DFT results

GGA-PBE gives ZnIn₂SiO₆ in R3̄, No. 148 (+2% biaxial strain in the (0001) plane) a calculated energy gap of 1.3 eV.
GGA-PBE predicts that HfZr₃CN₃ in R3m, No. 160 (+1.2% biaxial strain in the (0001) plane) has a cell volume per atom of 12 Å3/atom.